formula & space group & case & method & result \\
\hline
CaUCoSi6(101) surface & P4mm & - & r2SCAN meta-GGA & surface energy 1.2 J/m2 \\
SrIr2 & Fd-3m & - & DFT (PBE) & net magnetic moment 0.0 μB/atom \\
Ca2CdAs2 & Cmc21 & neutral Cd vacancy & r2SCAN meta-GGA & change of the net moment by a vacancy 0.00 μB \\
Ta2NbCl7 & I4/mmm & Cl vacancy & the study of a defect (r2SCAN+rVV10, against HSE06's band edges) & defect's formation energy in mid-gap, under the growth that favours it 1.93 eV \\